Calculated properties

1. O at the Σ9 (114)[1-10] symmetric tilt grain boundary in fcc Ir, one solute atom per 1.25 nm²: DFT (r2SCAN) (remark: not checked against measurements; the parted cell's thin grains changed as it relaxed) energy change on moving the solute from a substitutional site in bulk Ir to the free-surface site where cleavage leaves it -2.79 eV